DFT results

- Be7SiN6 (P-4m2, #115), temperature: 300: r2SCAN lattice contribution to the thermal conductivity at room temperature, maximized over direction (Boltzmann equation, r2SCAN functional) 36.41 W/mK, isotopically pure average lattice thermal conductivity at room temperature (r2SCAN, BTE) 28.65 W/mK, four-phonon contribution to the total scattering rate of heat-carrying phonons at room temperature (BTE, r2SCAN) 8.6 %, thermal-conductivity-weighted median phonon mean free path at room temperature from r2SCAN BTE calculations 21.1 nm, a-axis lattice thermal conductivity at room temperature (r2SCAN, phonon BTE) 36.41 W/mK, lattice thermal conductivity along the b axis at room temperature (BTE, r2SCAN) 36.41 W/mK
- CsSnAs (P63mc, #186): r2SCAN heat of formation -0.48 eV/atom